At the PBEsol level, a substitutional Mn impurity at the Ru site in RuMgAs (P4/nmm) (substituted fraction x = 1/8) shows a ΔE_sub of 0.35 eV.

At the PBEsol level, O substituting for B in Mn5B2Ge (Fmmm) (1 in 8) shows a ΔE_sub of 1.29 eV.

At the r²SCAN level, Ta substituting for V in Ca2VN3 (Cmc21) (1 in 6) shows a ΔE_sub of -0.53 eV.

At the r2SCAN+rVV10 level, Ni substituting for Ru in RuN2 (Pnnm) (1 in 8) shows a ΔE_sub of 0.10 eV.

According to rVV10, a substitutional Pd impurity at the Pt site in Pt2Mo5Nb (P-4m2) (substituted fraction x = 1/8) (remark: doubtful: it includes the strain energy of another functional's geometry) has a ΔE_sub of 0.74 eV.

At the r2SCAN+D3(BJ) level, P substituting for S (site 1 of 2) in YCuS2 (P212121) (1 in 16) (remark: doubtful: it includes the strain energy of another functional's geometry) shows a ΔE_sub of 2.47 eV.

At the PBEsol level, a substitutional Zr impurity at the Cr site in Cr2Ta (Fd-3m) (substituted fraction x = 1/16) shows a ΔE_sub of 1.51 eV.

At the MS-B86bl level, Bi substituting for V in VPd3 (Pm-3m) (1 in 8) (remark: not the ground state; doubtful: it includes the strain energy of another functional's geometry) shows a ΔE_sub of 0.01 eV.

According to HSE06, a substitutional Cd impurity at the Al site (site 1 of 2) in TaAlBa2O6 (R-3m) (substituted fraction x = 1/4) (remark: doubtful: it includes the strain energy of another functional's geometry) has a ΔE_sub of 7.30 eV.

At the PBEsol level, a substitutional Nb impurity at the Sc site (4-fold site) in CrSc2C2 (C2/m) (substituted fraction x = 1/12) shows a ΔE_sub of -0.21 eV.

At the BLYP level, Bi substituting for Nb in ferroelectric LiNbO3 (R3c) (1 in 8) (remark: doubtful: it includes the strain energy of another functional's geometry) shows a ΔE_sub of 7.92 eV.

At the MACE-MPA-0 (machine-learned potential) level, a substitutional Te impurity at the As site (site 5 of 6) in ordered GaP0.25As0.75 (Pm) (substituted fraction x = 1/12) shows a ΔE_sub of 0.27 eV.